* slab model of the tetragonal ZrO2 (101) surface (P42/nmc, free-standing, 6 cation layers), 1 Si on Zr sites per 91 Å² surface cell, in the first cation layer, 1×2 supercell, bare, hkl referred to 3.6 × 3.6 × 5.2 Å: r²SCAN+rVV10 (remark: not checked against measurements) solution energy (taking up α-cristobalite and giving off monoclinic ZrO2) 0.582 eV per Si, change on doping in the vacuum-level step (face near the dopants minus far face) 0.44 eV